Computed values

HSE06 (relaxed in HSE06) predicts that amorphous Ga2O3 with one O atom replaced by Cl (at an O site with original Ga–O bond lengths of 1.83, 1.91 and 1.92 Å) (remark: a learned potential made the glass; not checked against measurements; one site in one model) has a reaction energy for filling the oxygen vacancy with ½Cl2 (charge state 0 → +1, Fermi level at the CBM, negative if favorable) of -0.90 eV and a reaction energy for filling the oxygen vacancy with ½Cl2 (charge state +2 → +1, Fermi level at the CBM, negative if favorable) of -2.31 eV. DD-PBE0 predicts that an interstitial N2 molecule in a-GaZnO with Ga:Zn = 1:5 (EF = E_CBM, with respect to N2(g), site bordering a void, geometry at charge 0: N2 molecule, both N atoms without metal bonds) (remark: a learned potential made the glass; not checked against measurements; without dispersion; one site in one model) has a defect formation energy, q = 0 of 1.39 eV. PBE0-D3(BJ)//ωB97X-D3(BJ) gives the electron-attachment-induced cleavage of vapor-phase As(O)H into neutral AsO and the atomic hydrogen anion (remark: not checked against measurements) a thermodynamic threshold energy at 0 K of 1.83 eV. RPBE//rev-vdW-DF2 predicts that CCCHO adsorbed on the Mo (321) facet (remark: the same calculation in rev-vdW-DF2 missed its lab check) has a formation energy referenced to gas-phase CH4, H2O and H2 of 3.33 eV. LAK on r²SCAN geometries predicts that a Ga atom (bonded to 5 O at 1.88 to 2.04 Å) (the higher in coupling of 2 such) in amorphous In-Ga mixed oxide with a molar In-to-Ga ratio of 1:1 (no defects, quench #3) (remark: such values missed their lab check; a learned potential made the glass) has a quadrupole interaction constant C_Q of the ⁷¹Ga nucleus of 14.4 MHz. optB88-vdW//rev-vdW-DF2 predicts that SiCl2I2(ads) → SiClI2(ads) + Cl(ads) on Si-terminated NiSi2(111) (remark: the same calculation in rev-vdW-DF2 missed its lab check; a lower path, on which other bonds change too, may exist) has an intrinsic activation energy of the surface step, from the adsorbed reactant of 0.77 eV and an ETS relative to the gas-phase reactant of 0.04 eV. ωB97M-V/SMD//B3LYP-D4 gives the fourth transition state in the aqueous cleavage of the Si-Si bond of SiH3-SiH3 (a cluster model of silicon) by F⁻ (3 further explicit waters, etchant at 1 mol/L, associative path; at this point: H transfer) an intrinsic atomic orbital partial charge on the central silicon atom of 1.06 e and a leaving-silicon IAO charge of -0.02 e. DFT-HSE06 gives a near-interface Si dangling bond with two O and one Si back-bonds at SiO2 on Si(001) (model 2) (0.9 Å into the amorphous SiO2 from interface 1, total charge 0, reaction: Si• + HF → Si-F + H) (remark: one path at one site in one model; the released atom ends up bonded, not free; an end point may not be fully relaxed; not checked against measurements) an asymptotic reaction energy (separated reactants to separated products) of -0.46 eV. ωB97M-V/SMD//B3LYP-D4 gives the second transition state in the aqueous oxidation of the Si-H bond of Si(SiH3)(NH2)(OH)-H (a cluster model of silicon with nitrogen) by peracetic acid (3 further explicit waters, etchant at 1 mol/L, multistep oxidation; at this point: H-O forms, Si-H breaks and O-O breaks) a Wiberg bond order (WBO) of the silicon–hydrogen bond to the leaving group of 0.57, an intrinsic atomic orbital partial charge on the central silicon atom of 1.25 e and a leaving-hydrogen IAO charge of -0.16 e. transition-state theory on PBEsol with r²SCAN+rVV10's prefactor predicts that a single Ru adatom on two layers of pseudomorphic Pt on Ir(111) (remark: not checked against measurements; the added element's arrangement is assumed) has a k_hop per path along the easiest direction (T = 25 °C) of 2e+09 s⁻¹, a k_hop per path along the easiest direction (T = 100 °C) of 8.4e+09 s⁻¹, a k_hop per path along the easiest direction (T = 250 °C) of 4.2e+10 s⁻¹ and a k_hop per path along the easiest direction (T = 400 °C) of 1e+11 s⁻¹. DD-r²SCAN gives a F interstitial defect (F_i) in monoclinic HfO2 (total spin moment of 2 μB in the +1 charge state and 1 μB in the 0 charge state, with a metastable structure in the 0 charge state) (remark: the same atoms are lower as another defect; the host also self-traps holes; from an extrapolated curve; such barriers missed their lab check, and real ones can be far lower) a classical hole capture barrier at charge 0 from the configuration coordinate diagram of 0.02 eV and an Eb (Marcus), hole capture, q = 0 of 0.03 eV. binary-encounter-Bethe (BEB) theory on Hartree-Fock orbitals with an ωB97M-V threshold gives gaseous MoCl4(NCMe)2 (name: bis(acetonitrile)tetrachloromolybdenum) (remark: not checked against measurements; its ionization threshold is unsure; Hartree-Fock's electronic state may differ from DFT's) a 70 eV total electron ionisation (EI) cross-section of 29.8 Å², a 100 eV total electron ionisation (EI) cross-section of 28.9 Å², a 200 eV total electron ionisation (EI) cross-section of 22.7 Å², a 500 eV total electron ionisation (EI) cross-section of 13.3 Å² and a 1000 eV total electron ionisation (EI) cross-section of 8.01 Å².